LaBiOSe2 (P4/nmm, tetragonal); rev-vdW-DF2; magnetic moment: 0.00 μ_B/atom
La16RhSi11 (P-4, tetragonal); r²SCAN; formation enthalpy: -0.74 eV atom⁻¹
CdAlSbSe (I212121, orthorhombic); r²SCAN; density: 4.87 g/cm3; decomposition energy (negative if stable): 41 meV per atom; cohesive energy: 2.94 eV atom⁻¹
MgHfAu4 (C2/m, monoclinic); r²SCAN; magnetic moment: 0.00 μ_B/atom
InAsTe (Pnma, orthorhombic); r²SCAN; formation enthalpy: -0.26 eV atom⁻¹
Mg5CdO6 (C2/m, monoclinic); r2SCAN+rVV10; B0: 164 GPa
Pd5Sn2(112) surface (Ibam, orthorhombic); r²SCAN; WF: 4.64 eV
fcc Ca(111) surface (Fm-3m, cubic); r²SCAN (remark: on (111)); H2 dissociation barrier starting from the gas-phase molecule at the r2SCAN level: 0.094 eV; r2SCAN transition-state energy for H2 dissociation: 0.09 eV; dissociative chemisorption energy of H2 with fragments on neighbouring sites at the r²SCAN level: -1.71 eV
Ba2CaO3 (P-3m1, trigonal); r²SCAN; formation enthalpy: -2.82 eV atom⁻¹
rock-salt HoTe (Fm-3m, cubic); r2SCAN+rVV10; formation enthalpy: -1.47 eV atom⁻¹
BaGa2As2 (P21/c); HSE; magnetic moment: 0.00 μ_B/atom
Ag2HgSnSe2S2 (C2, monoclinic); HSE06+D3; calculated band gap: 0.77 eV
SrCaZn2As3 (C2/m, monoclinic), Na interstitial; the study of a defect (r2SCAN, against HSE06's band edges); defect formation energy at mid-gap under the most favorable growth conditions: 1.12 eV; interstitial formation energy at mid-gap (elemental reference): 0.21 eV
Sc5ZrCo4(001) surface (P4/mmm, tetragonal); r²SCAN; surface energy per unit area: 0.99 J m-2
BaCu2Ga3 (Cmcm), (110) surface; RPBE; ΔE_N (RPBE): 0.22 eV
DyGa3(211) surface (Pm-3m, cubic); RPBE; ΔE_ads of undissociated N2 at the RPBE level: -0.31 eV